{"formula": "a free-standing (101) film of 2 cation layers cut from tetragonal (P42/nmc) ZrO2", "case": "indexed on a 3.6 × 3.6 × 5.2 Å cell, in-plane lattice relaxed, with areas as cut, bare", "xc": "LDA on r2SCAN+rVV10 geometries", "remark": "not checked against measurements; the film left that phase as it relaxed, and what it became depends on the search", "excess energy per surface area (mean of both faces, relative to the crystal) [J/m²]": 0.921, "energy relative to the bulk monoclinic (P21/c) phase [meV per cation]": 708.1, "magnitude of the difference between its faces' vacuum levels [eV]": 0.00}
{"formula": "bare Ru(0001) against SiOCH (modelled by methylated amorphous SiO₂ with 2.8 Si-CH₃ and 1.4 OH per nm²)", "case": "initial uptake of bis(ethylcyclopentadienyl)ruthenium after the inhibitor 3-hexyne (100 Pa; a layer with a one-molecule gap in each cell wherever it stays), precursor at 10 Pa", "xc": "transition-state theory on rev-vdW-DF2//r2SCAN+rVV10 (no better than guessing on published processes)", "remark": "this method missed its lab check on sticking probabilities; first steps on ideal surfaces, not a film's selectivity; one patch of a glass that a learned potential made; the limits are for a further step that takes 1 s or no time; the slab may have a lower form; this approach missed its lab check on selectivity; uptake on Ru(0001) is rough; uptake on SiOCH may be too high", "lower limit of log10 of the uptake rate on Ru(0001) over that on SiOCH (150 °C)": 11.9, "upper limit of log10 of the uptake rate on Ru(0001) over that on SiOCH (150 °C)": 14.8}
{"formula": "gaseous BiBr⁻", "case": "doublet, anion of: bismuth monobromide", "xc": "ωB97X-D3(BJ)", "zero-point energy [eV]": 0.012, "harmonic wavenumber [cm-1]": 189}
{"formula": "Zr + Te system (two neutral atoms in free space)", "case": "lowest electronic state found", "xc": "scalar-relativistic r2SCAN", "highest occupied orbital energy (0.35 Å apart) [eV]": -4.40, "highest occupied orbital energy (0.4 Å apart) [eV]": -4.00, "highest occupied orbital energy (0.45 Å apart) [eV]": -3.71, "highest occupied orbital energy (0.5 Å apart) [eV]": -4.60, "highest occupied orbital energy (0.6 Å apart) [eV]": -4.67, "highest occupied orbital energy (0.7 Å apart) [eV]": -4.36}